DFT results

crystal	space group	system	functional	remark	result
isolated neutral P–Ti diatomic system	-	state: lowest found, ratio: interaction energy / unscreened nuclear repulsion energy	scalar-relativistic r2SCAN	not checked against measurements; r2SCAN's free Ti atom has a configuration that isn't the lowest in CCSD(T)	screening function (0.8 Å apart) 0.0309; screening function (0.9 Å apart) 0.0215; screening function (1 Å apart) 0.0146; screening function (1.1 Å apart) 0.00996; screening function (1.2 Å apart) 0.00688; screening function (1.3 Å apart) 0.00460
short-circuited Ru(0001)/Hf0.5Zr0.5O2(111)/Ru(0001) capacitor with a polar Pca2_1 film	-	6-cation-layer ordered-alloy film, hcp Ru coherently strained to it, single domain, abrupt interfaces, cubic fluorite as the polarization reference, 1/2 O added at the top contact per cation of the outermost layer, polarized downward	RPBE on r2SCAN+rVV10 geometries	not checked against measurements	out-of-plane electric field in the film (negative if it opposes the polarization) -1.6 MV/cm
reaction Al(N(CH3)2)2(CH3O)* → Al(N(CH3)2)2* + CH3O* on Al-terminated Al3Ta(110)	-	-	rev-vdW-DF2	-	Al-O distance in the transition state (breaking bond) 2.41 Å; magnitude of the transition state's imaginary frequency (rigid slab) 23 cm-1; zero-point correction to the forward barrier -0.06 eV
SiGe (F-43m) with Bi on 3.7% of the Si sites (8.7×10²⁰ cm⁻³)	-	ordered alloy, periodic array of neutral dopants, at the undoped r2SCAN lattice, no spin-orbit coupling	HSE06 on r2SCAN geometries	not checked against measurements	Fermi level above the conduction band edge (undoped host with as many electrons in jellium) 0.269 eV
Ti4P3	I-43d	r2SCAN structure	r²SCAN	-	product ρλ of resistivity and mean free path (constant mean free path) 16.3 ×10⁻¹⁶ Ω m²
low quartz (silica)	-	substitutional As on the O site (As_O), spin-polarized, total moment 0 μB at charge state +3 and 1 μB at charge state +2	HISS	it has rearranged away from the named sites; an unsure charge correction; one vibration describes it poorly; a lower state was found; such values missed their lab check	Huang Rhys factor (charge +3, from the geometry of charge +2) 52; effective phonon energy (charge +3, along the +3/+2 configuration coordinate) 30 meV; Huang Rhys factor (charge +2, from the geometry of charge +3) 110; effective phonon energy (charge +2, along the +3/+2 configuration coordinate) 19 meV; emission width at 0 K (electron capture at charge +3) 0.61 eV
hydrogen interstitial in the subsurface region of IrSi(011) (Si-terminated)	-	axes b < a < c, 1.3 H atoms/nm², most stable site 2.15 to 4.3 Å deep	rev-vdW-DF2	-	vibrational frequency of H in the fixed host (lowest of three modes) 448 cm⁻¹; vibrational frequency of H in the fixed host (middle of three modes) 731 cm⁻¹; vibrational frequency of H in the fixed host (highest of three modes) 1039 cm⁻¹
V	Im-3m	(111) top surface, current in that plane and perpendicular to [10-1], single crystal with fully diffuse surfaces	r2SCAN + a Boltzmann size-effect model	the mean free path is too short for Boltzmann transport to be reliable	thin-film resistivity at 295 K (5 nm thick) 32.5 μΩ cm; thin-film resistivity at 295 K (10 nm thick) 30.9 μΩ cm; thin-film resistivity at 295 K (20 nm thick) 30.2 μΩ cm
gas-phase reaction Al(iPr-amd)Cl2 → Al(CH3)Cl2 + CH3CH(CH3)NC(CH3)NCHCH3	-	iPr-amd: N,N'-diisopropylacetamidinate	transition-state theory on ωB97M-V//PBE0-D3(BJ) with Lindemann falloff	this method missed its lab check on main-group rates; the saddle lies below the separated products; a bond opens before this saddle, over an unknown barrier	log10 of an upper bound on the rate constant in s⁻¹ (300 °C, in 100 Pa of N2) -10.8
amorphous MoO3 with 4.1 OH/nm² (model of the native oxide on Mo)	-	reaction [C2H5O]* + MoCl5 → Cl* + [C2H5O]MoCl4 at a full inhibitor layer of ethanol (bound by EtOH + OH* → C2H5O* + H2O; 3.4 per nm²), less one molecule per cell,, surface cell area 1.46 nm², p = 10 Pa	transition-state theory on r2SCAN+rVV10	not checked against measurements; one patch of a glass that a learned potential made; with estimated vibrations	log10 of the prefactor of the reaction from the adsorbed state in s⁻¹ (400 °C) 13.2; log10 of the rate constant of the reaction from the adsorbed state in s⁻¹ (400 °C) 6.1
the gas-phase dissociation B(OH2) → B + H2O	-	-	CCSD(T)//ωB97X-D3(BJ)	not checked against measurements; the neutral has a lower form	bond dissociation energy at 0 K 0.13 eV
CuAl2	I4/mcm	free-standing 0.99 nm thick (110) film, 9 atomic layers, both faces Al-terminated and cut 1.35 Å above the next Al layer, with 4.9 N atoms/nm² adsorbed in an ordered layer on the top face	RPBE on rescaled r2SCAN geometries	-	density of states at the Fermi level (per atom of the conductor) 0.364 states/(eV atom)
F on O's site in amorphous In-Zn oxide (In:Zn = 1:1)	-	at an O site originally bonded to Zn at 1.92 Å, Zn at 1.96 Å, Zn at 2.04 Å, In at 2.21 Å	r²SCAN	a learned potential made the glass; not checked against measurements; one site in one model; includes a lasting rearrangement of the glass	reaction energy of filling the O vacancy (negative if favourable) (from ½F2, charge 0 when empty and +1 when filled, Fermi level at the conduction band minimum) -5.18 eV; reaction energy of filling the O vacancy (negative if favourable) (from ½F2, charge +2 when empty and +1 when filled, Fermi level at the conduction band minimum) -4.07 eV
HCOOH* on CH2CHCH2-precovered Rh(111), 3.0 CH2CHCH2 nm⁻²	-	simulation cell of 1.01 nm² in the surface plane	optB88-vdW//rev-vdW-DF2	the same calculation in rev-vdW-DF2 missed its lab check on clean surfaces; an adsorbed state may be short-lived	change in adsorption energy from the clean surface (positive if weaker) 0.18 eV
substitutional N on one Si site 4.4 Å below the Si-terminated (112) surface of tetragonal MoSi2	-	nitrogen relaxes away from the ideal site	BEEF-vdW on rescaled rev-vdW-DF2 geometries	the same calculation in rev-vdW-DF2 missed its lab check on pure metals	substitution energy (N taken from gaseous NH3 minus 3/2 H2, Si returned to solid Si) 4.11 eV
amorphous 4:1:1 indium-gallium-zinc oxide	-	O atom (neighbours In at 2.10 Å (which has 5 O), Zn at 2.15 Å (4 O), In at 2.15 Å (5 O), In at 2.19 Å (6 O); 2.65 Å from the defect) at an O vacancy holding one H (charge +1; as H on metal; the missing O was bonded to 3 In and 1 Ga; nearest metals In at 2.2 Å, In at 2.3 Å, Zn at 2.8 Å, In at 2.8 Å and Ga at 3.3 Å)	r²SCAN	not checked against measurements; a learned potential made the glass; without the cell's charged background, about 0.2 eV higher per unit of positive charge; with the core hole its sign may differ	initial-state O 1s binding-energy shift (relative to its element's mean in the defect-free film) -0.02 eV; initial-state O 1s binding-energy shift (relative to the same atom without the defect) 0.67 eV